DFT results

Li2InICl2 in I-42m was studied in MS2, where its calculated minimum direct band gap equals 2.938 eV. Si$_3$GeC$_6$ in Cm (uniaxial strain ∥ [100]: -1.2%) was studied in GGA-PBEsol, where its average volume per atom equals 9.7 Å3/atom. Within r2SCAN-L, Pd$_5$In$_2$ in Cccm (remark: doubtful: it includes the strain energy of another functional's geometry) is found to have a formation energy from the elements of -0.44 eV atom⁻¹. hafnium silicate (HfSiO$_4$) in F$\bar{4}$3m (uniaxial strain ∥ [110]: -1.2%) was studied in GGA-PBEsol, where its strain-induced change in total energy equals 0.654 meV atom⁻¹ and its uniaxial stress (+ tensile, − compressive) equals -0.778 GPa. Within HSE, ZrAl$_5$C$_4$ in P3m1 is found to have a minimum optical phonon frequency ω$_{min}$ at the Γ point (imaginary modes negative) of -84.83 cm^-1. Within GGA-PBEsol, HfTiGe in P4/nmm is found to have a formation energy from the elements of -0.74 eV atom⁻¹. Cs$_2$In$_3$I$_2$Br$_3$ in C2/m was studied in GGA-PBEsol, where its calculated minimum direct band gap equals 1.946 eV. Within GGA-PBEsol, NbV$_2$Sn in Ama2 (remark: without LO-TO splitting) is found to have a highest phonon wavenumber at q = 0 (without LO–TO splitting) of 247 cm^-1. Within SevenNet-l3i5+D3(BJ) (machine-learned potential), geikielite (MgTiO3) in R-3 (-3% uniaxial strain along [0001]) is found to have a strain-induced change in total energy of 6.279 meV atom⁻¹ and a uniaxial stress (+ tensile, − compressive) of -6.481 GPa. Within GGA-PBEsol, LaMn$_2$SiN in Cmcm is found to have a formation energy from the elements of -0.83 eV atom⁻¹. Within HSEsol, NiAl$_2$Cu$_3$ in Pmmm is found to have an average volume per atom of 11.9 Å3/atom. Within r²SCAN, PdAuIn$_4$ in P4/mmm is found to have a formation energy from the elements of -0.40 eV atom⁻¹. BeHgS4Zn2 in #160 was studied in HSE, where its electron band mass equals 0.22 m_0. Ni$_3$Pt$_2$Ga in Cmmm was studied in r²SCAN, where its DOS within ~0.2 eV of E$_F$ equals 1.022 states/eV per atom. RbBrF in I4/mmm (cell parameters taken from RbClF) was studied in TM, where its calculated minimum direct band gap equals 2.879 eV. AgSbSe in Pnma (uniaxial strain ∥ [001]: +0.8%) was studied in HSE, where its longest Sb bond length in the first coordination shell equals 2.887 Å.